Calculated properties

1. orthorhombic CuTiB (space group No. 63), (001) surface plane, 6.0 Å thick: r2SCAN meta-GGA calculated band-gap energy 0.0 eV
2. Sn3Ge2 (space group C2), neutral Sn vacancy (site 6 of 6), 30-atom cell: r2SCAN meta-GGA electronic density of states near the Fermi level (within about 0.4 eV) 0.258 states/eV per atom
3. orthorhombic Al2GaCa (space group No. 62): PET-OMAD-S (machine-learned potential) bulk elastic modulus 48 GPa
4. tetragonal VTaSi2AsP (space group No. 99): GAM electronic density of states near the Fermi level (within about 0.4 eV) 0.271 states/eV per atom, mixing enthalpy with respect to P4mm TaVSi2As2 and P4mm TaVSi2P2 51.67 meV/atom
5. Fe3GeTe2 (space group P63/mmc), sheet, 2 layers: HSE06+D3(BJ) (remark: doubtful: the cells may be in different spin or electronic states, so their differences needn't come from the stated change) vacuum work function 4.7 eV
6. trigonal InCuCa (space group No. 157): GGA-PBEsol electronic density of states near the Fermi level (within about 0.4 eV) 0.567 states/eV per atom
7. Au3Cu2 (space group I4/mmm): GGA-PBEsol wavenumber of the lowest-lying optical phonon at the Brillouin zone centre (negative if imaginary) 61.20 cm-1
8. orthorhombic Al5NiPt2Cu2 (space group No. 38): GGA-PBEsol electronic density of states near the Fermi level (within about 0.4 eV) 0.285 states/eV per atom, frequency of the highest optical mode at Γ in the computed cell 349.2 cm-1
9. tetragonal Hf2Ge (space group No. 140), (100) surface plane, 13.1 Å thick: HSE06 hybrid DFT (remark: doubtful: it includes the strain energy of another functional's geometry) γ_surf 2.6 J/m^2
10. tetragonal PdRh3Sr2Ge4 (space group No. 115), neutral germanium vacancy (V_Ge) (site 2 of 3), 30-atom simulation cell: r2SCAN meta-GGA average nearest-neighbor outward relaxation at the defect site 0.009 angstrom, maximum change in position of a host atom 0.078 angstrom
11. monoclinic ordered Zn0.625Cd0.375S0.25Se0.5Te0.25 (space group No. 8): HSE06 hybrid DFT avg. distance from Cd to its 4 NNs 2.650 angstrom, avg. distance from Zn to its 4 NNs 2.514 angstrom
12. monoclinic Cr2NiS4 (space group No. 12), (001) surface plane, 5.1 Å thick: GGA-PBEsol γ_surf 1.2 J/m^2
13. rhombohedral Cu3Pt3Ti2 (space group No. 155), (10-10) surface plane, 6.1 Å thick: r2SCAN meta-GGA electronic density of states near the Fermi level (within about 0.2 eV) 0.705 states/eV per atom
14. monoclinic Sr5N2S2 (space group No. 12): r2SCAN meta-GGA Θ_D (elastic) 295.2 K
15. rhombohedral Ga4V8B3C (space group No. 160): WC (remark: doubtful: it includes the strain energy of another functional's geometry) formation energy -0.4 eV per atom
16. hexagonal Ni2Mo (space group No. 191), platinum incorporated on the nickel sublattice (Pt_Ni), substituted fraction x = 1/24: HSE06 hybrid DFT electronic density of states near the Fermi level (within about 0.4 eV) 0.622 states/eV per atom